Q: What does DFT (LDA) give for L12 PrSn3?
A: The K_0 is 68 GPa.

Q: What does r2SCAN+rVV10 give for Y3GaO6 (Cmc21, no. 36)?
A: The K_0 is 154 GPa.

Q: What does DFT-r2SCAN give for Al5As3Se3 (Cm)?
A: The K_0 is 53 GPa.

Q: What does DFT-r2SCAN give for Zr2BN (R-3m, no. 166)?
A: The K_0 is 209 GPa.